First-principles data

The reaction Al(tfac)2* + F* + Htfac(g) → Al(tfac)3* + HF(g) (tfac = trifluoroacetylacetonate) at the added Al atom (originally bonded to 5 F) on defective α-AlF<sub>3</sub>(01-12) surface with one AlF<sub>3</sub> added as an ad-unit (1.92 nm² slab cell) was studied in RPBE//r2SCAN+rVV10 (remark: not checked against measurements; a state may be metastable), where its ΔE of ligand uptake equals 1.02 eV. Within r2SCAN+rVV10, the reaction Hf(acac)3* + F* + Sn(acac)2(g) → Hf(acac)4* + SnF(acac)(g) at a top Hf atom (originally bonded to 6 F) on (-111) HfF<sub>4</sub> surface (1.78 nm² slab cell) (remark: not checked against measurements; a state may be metastable; crowded by its periodic images) is found to have a ΔE of ligand uptake of 0.09 eV.